Simulation summary

| compound | functional | result |
|---|---|---|
| I4$_{1}$/a CaMoO$_{4}$(001) on a P6$_{3}$mc CdSe(11$\bar{2}$0) substrate | r2SCAN+rVV10 | work of separation 0.508 J/m²; shortest distance across 2.39 Å; interface dipole -0.390 eV |
| C2/m Sr$_{2}$Ru$_{3}$O$_{10}$(100) on a Cmcm TiSi$_{2}$(001) substrate | r2SCAN+rVV10 | work of separation 2.63 J/m²; shortest distance across 1.63 Å; contact potential -0.399 eV |
| Fm$\bar{3}$m CaF$_{2}$(110) on a P6$_{3}$/mmc CuAlO$_{2}$(10$\bar{1}$0) substrate | r2SCAN+rVV10 | work of separation 0.836 J/m²; shortest distance across 1.91 Å; interface dipole -2.59 eV |
| P4mm BaTiO$_{3}$(100) on a Pm$\bar{3}$m BaSnO$_{3}$(100) substrate | r2SCAN+rVV10 | work of separation 2.83 J/m²; shortest distance across 2.07 Å; interface dipole -2.55 eV |
| Pnma GdScO$_{3}$(001) on a Pnma LaScO$_{3}$(001) substrate, lattice match 2 | r2SCAN+rVV10 | work of separation 3.28 J/m²; shortest distance across 2.08 Å; interface dipole 0.228 eV |
| Fm$\bar{3}$m LiCl(100) on a Fm$\bar{3}$m MgS(100) substrate, lattice match 2 | r2SCAN+rVV10 | work of separation 0.233 J/m²; shortest distance across 2.87 Å; interface dipole -0.418 eV |
| Fm-3m NaF(100) on P-3m1 MgAl2C2(10-11) | r2SCAN+rVV10 | work of separation 1.04 J/m²; shortest distance across 1.88 Å; interface dipole -1.83 eV |
| P2$_{1}$/c HfO$_{2}$(10$\bar{1}$) on a Pmc2$_{1}$ AlInN$_{2}$(010) [wurtzite (10-10)] substrate, lattice match 2 | r2SCAN+rVV10 | work of separation 2.07 J/m²; shortest distance across 2.16 Å; interface dipole 0.336 eV |